Within r2SCAN meta-GGA, Cu<sub>2</sub>PdTi<sub>2</sub> (P4/nmm, tetragonal) is found to have a volume of 14.2 Å³ per atom.
Within PET-OMat-S (machine-learned potential), Ta2W (I4/mmm) is found to have a volume of 17.5 Å³ per atom.
Within r2SCAN meta-GGA, Sb<sub>5</sub>Se<sub>8</sub> (F-43m, cubic) is found to have a volume of 31.8 Å³ per atom.
CoGe<sub>3</sub>NiPd<sub>2</sub>Zr<sub>2</sub> (Amm2, orthorhombic) was studied in HSE12s, where its volume equals 15.4 Å³ per atom.
Within HISS, SrVAlS4 (P4/nbm) is found to have a volume of 24.1 Å³ per atom.
Cu<sub>2</sub>GeTe<sub>3</sub> (Cmc2<sub>1</sub>, orthorhombic) was studied in MACE-MPA-0 (machine-learned potential), where its volume equals 27.8 Å³ per atom.
CrH<sub>6</sub>K<sub>3</sub> (Fm-3m, cubic) was studied in DFT (PBEsol), where its volume equals 14.9 Å³ per atom.
Within MACE-MPA-0 (machine-learned potential), La<sub>3</sub>O<sub>6</sub>Sc<sub>2</sub>Y (C2/m, monoclinic) is found to have a volume of 20.3 Å³ per atom.
Zn6InGa8 (R-3) was studied in DFT (PBEsol), where its volume equals 17.4 Å³ per atom.
Cu<sub>2</sub>SnTe<sub>3</sub> (Imm2, orthorhombic) was studied in DFT (PBEsol), where its volume equals 28.0 Å³ per atom.
Within r2SCAN meta-GGA, Co<sub>4</sub>IrTi (F-43m, cubic) (remark: doubtful) is found to have a volume of 12.1 Å³ per atom.
Within DFT (PBEsol), Cu4ZrS4 (I-42m) is found to have a volume of 17.9 Å³ per atom.